the gas-phase reaction Zr(MeCp)2Me(OMe) + HF → Zr(MeCp)2MeF + MeOH was studied in ωB97M(2)//PBE0-D3(BJ) (remark: not checked against measurements), where its ΔH(298 K) of reaction equals -46.8 kJ/mol.
Within HSE06 on r2SCAN+rVV10 geometries, an antiparallel bilayer of CdI2-type PbCl2 on InSe in AbbA BaC stacking (sites lettered from the bottom, anions in capitals, strained to a common lattice) (remark: not checked against measurements) is found to have a vacuum-aligned VBM (upper-side vacuum as zero, at 0.19 of the Γ-to-K path) of -6.323 eV, a fraction of the VBM probability density in layer 1 from the bottom of 96 %, a fraction of the VBM probability density in layer 2 from the bottom of 4 %, a CBM energy at the Γ point referenced to the top-surface vacuum level of -4.229 eV, a contribution of layer 1 from the bottom to the conduction band minimum of 92 % and a contribution of layer 2 from the bottom to the conduction band minimum of 8 %.
(CH3)3CN/Mo(110) (1.75 nm² cell) was studied in rev-vdW-DF2 (remark: the surface itself rearranges; a forced packing, past saturation), where its work function at an adsorbate density of 4.6 nm⁻² equals 3.10 eV, its q_Bader per adsorbate (average, 4.6 nm⁻²) equals -0.94 e, its work function at an adsorbate density of 5.1 nm⁻² equals 3.11 eV and its q_Bader per adsorbate (average, 5.1 nm⁻²) equals -0.89 e.
the surface reaction Co(CH2CHCH2)(CO)2_ads → Co(CO)2_ads + CH2CHCH2_ads at the Al/Co-terminated (110) surface of CoAl was studied in rev-vdW-DF2 (remark: this method puts whole depositions too far uphill), where its ΔE of reaction with adsorbates at infinite separation equals -0.14 eV.
Within DD-PBE0 on HSE06 geometries, interstitial F next to interstitial O in 4H-SiC (P63mc) (4H polytype, charge 0, spin 1/2, about Cs symmetry, nucleus: Si with 1 O at 1.75 Å, 1 F at 1.80 Å and 3 C at 1.89 Å, 2.72 Å from the atom with the most spin) (remark: this charge is never the stable one) is found to have a site spin magnetisation (Voronoi-cell integration) of 0.019 electrons.
NH3 on amorphous SiO2 with 2.1 trimethylsiloxy (OSiMe3) and 2.1 OH groups per nm² (coverage 0.69 per nm², intact) was studied in r2SCAN+rVV10 (remark: distant slab atoms move, so it may depend on the cell's size; one small patch, and a learned potential made the glass; the surface is metastable, as it has a lower form), where its surface distortion energy equals 0.25 eV, its adsorbate deformation energy equals 0.00 eV, its interaction energy between the deformed adsorbate and the deformed surface equals -0.94 eV, its E_ads,nl (nonlocal dispersion part of the adsorption energy) equals -0.15 eV, its ΔZPE of adsorption equals 0.10 eV and its top harmonic vibrational wavenumber of the adsorbate equals 3575 1/cm.
Within LDA, tetragonal (P42/nmc) ZrO2 with Ta on 6.25% of the cation sites and N on 3.12% of the anion sites (stress-free, one quasi-random Zr30Ta2O62N2 cell) (remark: the same calculation in r2SCAN+rVV10 missed its lab check) is found to have a mean static dielectric constant at fixed strain of 44.5, a lowest eigenvalue of the clamped static dielectric tensor of 21.3, an intermediate principal static dielectric constant at constant strain of 53.3 and a maximum principal value of the clamped static dielectric tensor (constant strain) of 58.9.
An N atom (in C4H12N2Sn; bonded to 2 C and Sn) of reacted Sn(NMe2)4 (split into C4H12N2Sn (on W) and 2 × C2H6N (on W)) on bare (110)-oriented tungsten surface (coverage 0.88 per nm²) was studied in RPBE ΔSCF on r2SCAN+rVV10 geometries (remark: its lab check passed, but had no case like this; other products may be lower; the hole is probably overscreened in this small cell; a charge-transfer final state, so the main line may lie higher), where its N 1s core-level binding energy relative to EF (calibrated against one experimental peak) equals 397.92 eV.
Within LAK on r2SCAN geometries, a Zn atom (bonded to 5 O; 2.86 Å from the defect) at an O vacancy holding two H (charge 0; as two H on metals; the missing O was bonded to 2 In and 2 Zn; nearest metals Zn at 1.8 Å, In at 2.2 Å, In at 2.4 Å, Zn at 3.0 Å and Ga at 3.4 Å) in a-In–Ga–Zn–O with cation ratio In:Ga:Zn = 1:1:2 (remark: such values missed their lab check; a learned potential made the glass) is found to have an electric quadrupole interaction constant C_Q(⁶⁷Zn) of 19.8 MHz.
AbA-BcB-AbA-BcB-stacked 4-layer MoS2 (sites lettered from the bottom, anions in capitals) was studied in LDA (remark: not checked against measurements; the LDA lacks long-range dispersion), where its layer-layer binding energy per vdW interface equals 12.63 meV/Å².
a 2-atom Mo cluster on β-Si3N4(0001) with 6.0 Si-H and 6.0 NH per nm² (lowest form found, including any reaction with the surface) was studied in HSE06+D3(BJ)//r2SCAN+rVV10 (remark: the same calculation in r2SCAN+rVV10 missed its lab check; it reacts with the surface, and a lower structure may well be missing), where its energy gain per atom on clustering of isolated adatoms (positive if clustering is favorable) equals 1.65 eV and its mean adsorption energy per atom relative to free atoms (positive = exothermic) equals 2.75 eV.
Within RPBE//r2SCAN+rVV10, an inhibitor layer of methanethiol (bound by MeSH → CH3S* + ½ H2) on Ru (0001), bare (1.57 nm² cell) (remark: r2SCAN+rVV10 missed its lab check on layers' densities and losses) is found to have a stepwise reaction energy per added molecule for a coverage increase from 0 to 0.6 molecules/nm² of -1.64 eV, a stepwise reaction energy per added molecule for a coverage increase from 0.6 to 1.3 molecules/nm² of -1.51 eV, a stepwise reaction energy per added molecule for a coverage increase from 1.3 to 2.5 molecules/nm² of -1.40 eV, a stepwise reaction energy per added molecule for a coverage increase from 2.5 to 3.2 molecules/nm² of -1.22 eV, a stepwise reaction energy per added molecule for a coverage increase from 3.2 to 4.4 molecules/nm² of -1.18 eV and a stepwise reaction energy per added molecule for a coverage increase from 4.4 to 5.1 molecules/nm² of -0.35 eV.
wurtzite GaN alloyed with Lu at 33.3% of the cation sites ((0001) film at +1% biaxial strain, one quasi-random Ga32Lu16N48 cell, single domain) was studied in GGA-PBEsol (remark: the same calculation in r2SCAN+rVV10 missed its lab check), where its effective d33 of a film clamped by its substrate, along the film normal equals 10.29 pm/V.
the gas-phase dissociation WOCl4(AsH3)⁺ (in loosely held pieces) → WOCl4⁺ + AsH3 was studied in ωB97M-V//ωB97X-D3(BJ) (remark: not checked against measurements; DFT may falsely share the charge between the ion's pieces), where its reaction energy for dissociation at 0 K equals 1.48 eV.
the aqueous cleavage of the Si-O bond of Si-OH at a corner of the cube Si8O12, whose other corners bear H (a cluster model of SiO2) by HF (3 further explicit waters, etchant at 1 mol/L, associative path) was studied in r2SCAN-D4/SMD//B3LYP-D4 (remark: this method missed its lab check), where its Gibbs free energy of activation ΔG‡ at 25 °C for the greatest climb from the reactants or any previously reached minimum equals 48.1 kJ/mol and its log10 k (Eyring, per bond, k in s⁻¹, 25 °C, 1 M etchant) equals 4.4.
the gas-phase reaction ScBr3 + NH3 → ScBr2(NH2) + HBr was studied in r2SCAN-D4//PBE0-D3(BJ) (remark: not checked against measurements), where its ΔH(298 K) of reaction equals 92.4 kJ/mol.